r²SCAN on HSE06 geometries run on diamond cubic Si (space group Fd-3m), Se on Si's site next to Sn on Si's site, charge +1, spin 1/2, about C3v symmetry (remark: probably depends on the cell's size) finished: N↑ − N↓ summed over all Se atoms = 0.02 electrons, N↑ − N↓ summed over all Si atoms = 0.92 electrons, N↑ − N↓ summed over all Sn atoms = 0.06 electrons